1. CaMg2VO4 (Cmmm): DFT-PBEsol (remark: not the ground state) volume 10.5 Å3/atom